DFT results

MoGe2 (Pnma) by HSE06 with spin-orbit coupling → momentum-space separation Δk of the Weyl nodes nearest the Fermi energy from HSE06 0.00 Å⁻¹, base-10 logarithm of the electron carrier concentration per cubic centimeter at room temperature, calculated with the HSE06 hybrid functional 20.1